First-principles data

- RhCl(CO) on the (111) surface of rhodium precovered with 6.0 nitrogen atoms per nm², surface cell area 1.01 nm²: rev-vdW-DF2 (remark: the layer has a lower arrangement that the search missed) shortest adsorbate-surface Rh-Rh bond length 2.60 angstrom, smallest bond length between Cl of the adsorbate and Rh of the surface 2.39 angstrom, Rh-C bond length of the adsorbed species 1.87 angstrom, C-O bond length of the adsorbed species 1.15 angstrom, Rh-Cl bond length of the adsorbed species 2.35 angstrom